Simulation summary

Q: What does HSE06, with r²SCAN's spin-orbit correction give for Ba3OTe2 [P4/nmm] (wavelength: 248, thickness: 2000, diameter: 80, bias: 5, gap: HSE06, bands: semilocal)?
A: The calculated photodiode E_g is 2.26 eV.

Task: estimate the HSE06, with r²SCAN's spin-orbit correction result for wurtzstannite Cu2HgGeS4.
Answer: calculated photodiode E_g 1.22 eV

Task: estimate the HSE06, with r²SCAN's spin-orbit correction result for Ba3Y4O9 [R3] (wavelength: 355, thickness: 2000, diameter: 50, bias: 3, gap: HSE06, bands: semilocal).
Answer: calculated photodiode E_g 5.12 eV

Task: estimate the G0W0@r²SCAN, with r²SCAN's spin-orbit correction result for HfTeO5 [C2/c] (wavelength: 193, thickness: 2000, diameter: 80, bias: 5, gap: G0W0, bands: semilocal).
Answer: calculated photodiode E_g 4.58 eV